First-principles data

1. tetragonal AgCoAl (110) surface (I4mm, tetragonal), 8.2-Å-thick slab: MACE-MPA-0 (machine-learned potential) specific surface energy 1.40 J/m^2
2. trigonal Co2NiSi6 (11-20) surface (P-3m1, trigonal), 7.5-Å-thick slab: PBEsol specific surface energy 1.85 J/m^2
3. MoSiC2 (P63mc), (11-20) surface, 6.1 Å film: r2SCAN specific surface energy 1.93 J/m^2
4. monoclinic Sn7S2Se5 (110) surface (C2/m, monoclinic), 8.1-Å-thick slab: r2SCAN (remark: doubtful: it includes the strain energy of another functional's geometry) specific surface energy 0.20 J/m^2
5. rocksalt InP (110) surface (Fm-3m, cubic), 9.8-Å-thick slab: r2SCAN (remark: doubtful: it includes the strain energy of another functional's geometry) specific surface energy 0.73 J/m^2 [expt.: InP (F-43m): surface energy = 0.86 J/m² ((110) face, fracture surface energy)]
6. Sr2PbO4-type Cd2SnO4 (010) surface, 10.0-Å-thick slab: PBEsol specific surface energy 0.93 J/m^2
7. tetragonal ordered Si0.5Ge0.5O2 (110) surface (I41md, tetragonal), 6.5-Å-thick slab: PBE (remark: doubtful: it includes the strain energy of another functional's geometry) specific surface energy 0.82 J/m^2
8. ilmenite-type MgSnO3 (0001) surface (R-3, rhombohedral), 18.8-Å-thick slab: SCAN (remark: doubtful: it includes the strain energy of another functional's geometry) specific surface energy 1.07 J/m^2